{"formula": "amorphous Si3N4 surface with 4.3 NH2 nm⁻² and 4.3 NH nm⁻²", "case": "full inhibitor layer of HCOOH (bound by HCOOH + NH2* → CHO2* + NH3), 1.16 nm² supercell, coverage of 4.3 molecules/nm²", "xc": "r²SCAN+rVV10", "remark": "one patch of a glass that a learned potential made; the slab has a lower form", "mean d(O-Si) of the bonds to the surface [angstrom]": 1.68, "mean Bader charge of the largest adsorbed fragment of a molecule [e]": -0.86, "change in the cell's dipole moment from the uninhibited surface (positive if its positive end points outward) [e Å]": -1.02}
{"formula": "model SiOCH: methylated a-SiO2, 2.8 Si-CH3 nm⁻², 1.4 OH nm⁻²", "case": "full inhibitor layer of isopropanol (bound by iPrOH + OH* → C3H7O* + H2O), 1.45 nm² supercell, coverage of 0.7 molecules/nm²", "xc": "r²SCAN+rVV10", "remark": "another form might fill its gaps; one patch of a glass that a learned potential made; the slab may have a lower form; this layer may not form", "mean d(O-Si) of the bonds to the surface [angstrom]": 1.61, "mean Bader charge of the largest adsorbed fragment of a molecule [e]": -0.82, "change in the cell's dipole moment from the uninhibited surface (positive if its positive end points outward) [e Å]": 0.05}